A Ga atom (bonded to 4 O at 1.84 to 1.94 Å) in a-InGaZnO4 obtained at a quenching rate of 270 K ps⁻¹ (defect-free, quenched sample 2) was studied in HSE06 on r²SCAN geometries (remark: such values missed their lab check; a learned potential made the glass; the sign means little, as η is near 1), where its ⁷¹Ga quadrupole coupling constant (C_Q) equals 29.3 MHz. Within HSE06 hybrid DFT, the C_Si–H complex near the interface between SiO2 and the polar faces of 4H-SiC (5.8 Å into the 4H-SiC from interface 1, the Si face, (0001), of 4H-SiC against SiO2) (remark: one site in one model; the passivant doesn't stay bonded at the defect) is found to have a spin-only total magnetic moment of the supercell, charge state 0 of 1 Bohr magnetons and a maximum on-site spin moment from Hirshfeld partitioning, on C, charge state 0 of 0.43 Bohr magnetons. The etch step (*Si)SiCl3 + Cl(g) → *Si• + SiCl4(g) (Cl• breaking the last Si-Si back bond; once the site has reacted with 2 Cl2; Ge in place of one of the site's Si neighbours) on Si(100)-(2×1), with one Cl on each dimer atom (1.18 nm² cell) was studied in transition-state theory on HSE06-D3(BJ)//r²SCAN+rVV10 with a ωB97M-V cluster correction (remark: r2SCAN+rVV10 missed its lab check on barriers; a lower path may exist; includes the strain of a crowded layer; semilocal DFT tends to lower or remove radicals' barriers), where its log10 k (k in s⁻¹) at 25 °C, starting from the adsorbed state equals 0.8, its log10 k (k in s⁻¹) at 250 °C, starting from the adsorbed state equals 5.8 and its log10 k (k in s⁻¹) at 600 °C, starting from the adsorbed state equals 8.5. Within r²SCAN+rVV10, the reaction 1/2 H2(g) → H(surface) on bare RuAl(110) following hydrogen adsorption, 4.0 × 10¹⁴ cm⁻² H added (1.00 nm² cell) (remark: this method missed its lab check; r2SCAN+rVV10's magnetism here may be an artefact) is found to have a mean energy of reaction for building up this coverage from zero of -0.82 eV and an incremental reaction energy, averaged from 1.0 per nm² up to this coverage of -0.83 eV. An inhibitor layer of butanal (bound by butanal → C4H7O* + ½ H2) on bare W(110) slab (1.48 nm² cell) was studied in rev-vdW-DF2//r²SCAN+rVV10 (remark: r2SCAN+rVV10 missed its lab check on layers' densities and losses), where its maximum coverage before sites run out or added molecules gain over 2.0 eV less than the first equals 4.0 molecules per nm². Within optB88-vdW//rev-vdW-DF2, the reaction Co(acac)* → Co* + acac* on Al/Co-terminated CoAl(110) (acac: acetylacetonate) (remark: this method puts whole depositions too far uphill; the program warned about an electronic state) is found to have an energy change of the surface reaction, each species adsorbed on its own of 0.07 eV. the second transition state in the aqueous cleavage of the Si-H bond of Si(SiH3)F2-H (a cluster model of silicon) by F⁻ (3 further explicit waters, etchant at 1 mol/L, associative path; at this point: Si-H breaks and 3 H transfers) was studied in ωB97M-V/SMD//B3LYP-D4, where its Wiberg bond index (WBI) for the Si-H bond to the departing group equals 0.48, its charge of the central Si in Knizia's intrinsic atomic orbital scheme equals 1.52 e and its partial charge on the leaving hydrogen from intrinsic atomic orbital analysis equals -0.32 e. The band of the rock of CH3 bonded to Si (2 modes per cell) at the reacting site after the step O-H* + SiMe2(NMe2)2 → O-SiMe(NMe2)2* + CH4 on α-cristobalite SiO2(101) with a single-silanol density of 4.9 nm⁻² (1.6 nm² cell) was studied in DFT (PBEsol) (remark: not checked against measurements; the product may have lower forms), where its out-of-plane IR intensity per cell equals 22 km/mol. The Ti-F pair (Ti on Al's site and F off-centre on a vacant Al site) in Al [Fm-3m] (108-site supercell, 4.97 Å apart, on lattice sites 3.99 Å apart, sharing no host neighbours, F beside 3 Al) was studied in r2SCAN meta-GGA, where its change in relaxation volume upon pair formation equals 0.2 Å^3, its largest displacement among the host lattice atoms equals 0.18 Å, its QTAIM atomic charge q(Ti) equals 0.91 e, its minimum Ti-Al distance equals 2.78 Å, its off-centre shift of titanium relative to its lattice site equals 0.04 Å and its QTAIM atomic charge q(F) equals -1.05 e. Within rev-vdW-DF2, CH2NC* on Co(0001) (remark: this method missed its lab check) is found to have a ΔE_form with CH4, NH3 and H2 gases as the energy reference of 3.22 eV. Cl at the Σ3 (111)[1-10] STGB in bcc Mo (substituting for Mo, 2.91 solute atoms per nm²) was studied in r2SCAN meta-GGA (remark: the solute changed the boundary's structure), where its shortest Cl–Mo interatomic distance equals 2.35 Å, its Bader charge of the Cl solute equals -0.94 e and its grain boundary expansion relative to the clean boundary, measured along the boundary normal equals -0.17 Å. Within HSE06 hybrid DFT, Sn-doped t-Hf0.5Zr0.5O2 (P42/nmc, 18.8% Sn on cation sites) (stress-free, one quasi-random Hf13Zr13Sn6O64 cell) (remark: not checked against measurements; the tetragonal cell is distorted, and is tetragonal only on average) is found to have a computed E_g (counting any defect levels) of 5.5 eV. SiC (polytype 3C, space group F-43m, dopant Te, Si-site dopant occupancy 3.7%, concentration 1.8×10²¹ cm⁻³) (periodic array of neutral dopants, at the undoped r2SCAN lattice, site symmetry -43m, no spin-orbit coupling) was studied in LAK on r²SCAN geometries (remark: not checked against measurements; another form is close in energy, and other methods may prefer it), where its cell volume times rms matrix element of the dopant potential between conduction states separated by 0.96 Å⁻¹ and lying 0.89 eV from the band edge equals 5 eV Å³. H_i in a-In-Ga-Zn-O (In:Ga:Zn = 2:1:2) (mean over samples) was studied in HISS + transition-state theory with r²SCAN prefactors (remark: a learned potential made the glass; the activation energy is too high, to judge by measurements), where its activation energy for defect diffusion (charge +1, 100–400 °C) equals 1.39 eV. Within PBEsol on r²SCAN geometries, Co_N in tetragonal Ta4N5 [#87] (the lowest of the inequivalent sites, rich limits set by the pure elements or spontaneous vacancies, ignoring other compounds) (remark: not checked against measurements) is found to have a heat of solution of bulk cobalt at the Ta-rich limit of 1.05 eV and a heat of solution of bulk cobalt at the N-rich limit of 3.32 eV. Within r²SCAN+SOC, Ti2Rh6B [Fm-3m] (r2SCAN structure) is found to have a ballistic conductance per unit area across the (001) plane of 0.676 ×10¹⁵ S/m², a ballistic conductance per unit area across the (110) plane of 0.672 ×10¹⁵ S/m² and a ballistic conductance per unit area across the (111) plane of 0.697 ×10¹⁵ S/m². Within r²SCAN+rVV10 on r²SCAN geometries, an excess Al atom in non-crystalline Si4O5N2 (mean over cells' lowest sites) (remark: not checked against measurements; a learned potential made the glass; charge or spin leaves the guest in some cells) is found to have a transition level ε(+2/+3) measured from the VBM of 0.06 eV, a transition level ε(+1/+2) measured from the VBM of 0.14 eV and a transition level ε(0/+1) measured from the VBM of 2.39 eV. Within optB88-vdW//rev-vdW-DF2, *NH3 + *Cl → *NH2 + *HCl on MoSi2(10-11) (hexagonal, Si-terminated) (remark: not checked against measurements) is found to have an energy change of the surface reaction, each species adsorbed on its own of 0.73 eV. free-standing α-Al2O3 in the corundum structure (R-3c, (01-12) slab, thickness = 14 cation layers) (indexed on a 4.8 × 4.8 × 13.0 Å cell, bare) was studied in r²SCAN+rVV10 (remark: not checked against measurements), where its effective CN in cation plane 1, numbered from the surface inward and averaged over both faces equals 4.8, its effective CN in cation plane 2, numbered from the surface inward and averaged over both faces equals 5.8, its effective CN in cation plane 3, numbered from the surface inward and averaged over both faces equals 5.8, its effective CN in cation plane 4, numbered from the surface inward and averaged over both faces equals 5.8, its effective CN in cation plane 5, numbered from the surface inward and averaged over both faces equals 5.8 and its effective CN in cation plane 6, numbered from the surface inward and averaged over both faces equals 5.8. Within r²SCAN+rVV10, wurtzite GaN with Sc on 20.8% of the cation sites (stress-free, one quasi-random Ga38Sc10N48 cell) (remark: not checked against measurements) is found to have a low-frequency dielectric constant for E ⊥ c, clamped cell of 10.26 and a static k value along c at fixed strain of 12.03. aqueous Ge(OSiH3)(SiH3)2-SiH3 (before any attack on the bond shown by the dash) was studied in ωB97M-V/SMD//B3LYP-D4, where its Wiberg bond index (WBI) for the Ge-Si bond to the departing group equals 0.96, its charge of the central Ge in Knizia's intrinsic atomic orbital scheme equals 0.31 e, its partial charge on the leaving silicon from intrinsic atomic orbital analysis equals 0.43 e, its HOMO energy equals -9.372 eV and its LUMO energy (may be a diffuse state) equals 0.672 eV. Within ωB97M-V/C-PCM//B3LYP-D4, the reaction of Si(NH2)(OH)2-NHSiH3 (SiN cluster model) with liquid water to break the Si-N bond (3 further explicit waters, in pure water, associative path) (remark: this method missed its lab check; ωB97M-V's Si-N barriers are far below those from measured etch rates) is found to have an effective activation Gibbs energy at 25 °C (maximum rise above the lowest preceding minimum, reactants included) of 60.8 kJ mol⁻¹ and a base-10 logarithm of the per-bond Eyring rate (s⁻¹) in neat water at 25 °C of 2.1. Within r²SCAN+rVV10, the reaction RuO4 → RuO3* + O* at a full inhibitor layer of butyl(dimethylamino)dimethylsilane (bound by SiMe2(nBu)(NMe2) → SiC8H20N* + ½ H2; 1.9 per nm²), less one molecule per cell, on bare Ru(0001) slab (1.57 nm² cell) (remark: an unconfirmed saddle) is found to have a q_Bader of the reacting O atom at the transition state of -0.97 e. Within PBE0-D3(BJ), the gas-phase reaction Ge(mmp)2 → Ge(mmp) + mmp (mmp: 1-methoxy-2-methyl-2-propoxo) is found to have a closest Ge···O distance to the leaving ligand in the undissociated reactant of 1.854 Å, a longest Ge–O distance to the leaving group in the reactant of 2.357 Å, a total Wiberg-Mayer bond order to the dissociating ligand of 0.95, an atoms-in-molecules (AIM) charge on the leaving ligand in the reactant of -0.66 e and a non-ZPE-corrected dissociation energy to fragments in their unrelaxed geometries of 412 kJ mol⁻¹. Within r²SCAN+rVV10, tetrakis(dimethylamido)hafnium adsorbed on a full inhibitor layer of 3-hexyne (bound by hexyne → C6H9* + ½ H2; 3.0 per nm²), less one molecule per cell, on bare Pt(111) slab (1.67 nm² cell) is found to have a shortest H–Pt distance between the molecule and the surface (H in the molecule, Pt in the surface) of 2.88 Å, a vertical distance of the precursor's Hf above the undisturbed layer's highest heavy atom of 1.6 Å and a Q_Bader(adsorbate) of 0.02 e. Within r²SCAN + defect scattering theory, vanadium at a substitutional site in cubic gold [#225] (remark: may not be converged with the cell's size; spin-orbit coupling would change it) is found to have a dilute-limit defect resistivity per at.% of 7.71 μΩ cm per at.%. an isolated Si⁰–Sr⁰ atom pair (lowest electronic state found, positive if the Sr end is positive) was studied in scalar-relativistic r²SCAN, where its dipole moment at R = 1.8 Å equals 7.37 D, its dipole moment at R = 2 Å equals 8.18 D, its dipole moment at R = 2.2 Å equals 6.01 D, its dipole moment at R = 2.4 Å equals 2.99 D and its dipole moment at R = 2.6 Å equals 3.69 D. Within HSE06 on r²SCAN geometries, a Ga atom (bonded to 4 O; 3.40 Å from the defect) at interstitial H (charge +1; as a hydroxyl; nearest metals In at 2.7 Å, In at 2.8 Å, In at 2.9 Å, In at 2.9 Å and In at 3.0 Å) in amorphous InGaZnO_x (In/Ga/Zn molar ratio 2/3/1) (remark: such values missed their lab check; a learned potential made the glass) is found to have a ⁷¹Ga quadrupole coupling constant (C_Q) of -17.1 MHz. LaIr2As2 [P4/nmm] (r2SCAN structure) was studied in HSE06 hybrid DFT, where its average Fermi velocity equals 6.08 ×10⁵ m/s. Within optB88-vdW//rev-vdW-DF2, the elementary step SiCl3CH2CHCH2* → CH2CHCH2* + SiCl3* on CoSi2(110) with mixed Co/Si termination (remark: the same calculation in rev-vdW-DF2 missed its lab check; only an estimate, as no saddle converged) is found to have a forward activation barrier from the adsorbed reactant of 1.16 eV and a transition-state energy referenced to the vapor-phase reactant of -0.33 eV. The Vac_P–Vac_Ga center in cubic gallium monophosphide (charge +2, spin 1, about Cs symmetry, nucleus: P with 3 Ga at 2.35 to 2.36 Å, with the most spin) was studied in r²SCAN on HSE06 geometries, where its site spin magnetisation (Voronoi-cell integration) equals 0.531 electrons. polar orthorhombic (Pca21) Hf0.5Zr0.5O2 with Ca on 3.12% of the cation sites and compensating vacancies on 1.56% of the O sites ((001) film at +1% biaxial strain, one quasi-random Zr16Hf15CaO63 cell, lowest unconstrained path found for polarization reversal in 32 formula units) was studied in HSE06 on r²SCAN+rVV10 geometries, where its computed E_g (at the transition state) equals 5.2 eV.